First-principles data

a-HfO$_2$ (6.7 OH/nm²), inhibitor layer of FC6H4NH2 (bound by FC6H4NH2 + OH* → C6H5NF* + H2O), lateral cell area: 1.19 nm² by HSE06-D3(BJ)//r²SCAN+rVV10 (remark: r2SCAN+rVV10 missed its lab check on layers' densities and losses; one patch of a glass that a learned potential made) -> reaction energy per added molecule (from 0 to 0.8 per nm²) 0.04 eV